- TeO$_2$(OH)⁻ + OH channel of dissociative attachment to TeO$_2$(OH)$_2$ in the gas phase: r2SCAN-D4//ωB97X-D3(BJ) (remark: not checked against measurements) reaction threshold energy from thermochemistry at 0 K -1.22 eV
- saddle point for the gas-phase SiCl(CH$_3$)$_3$ + Zn(C$_2$H$_5$)$_2$ → Si(CH$_2$CH$_3$)(CH$_3$)$_3$ + Zn(C$_2$H$_5$)Cl ligand-exchange reaction, S = 0 pathway: ωB97X-D3(BJ) forming Zn–Cl bond length 2.46 Å, MBO of the forming Zn–Cl bond 0.41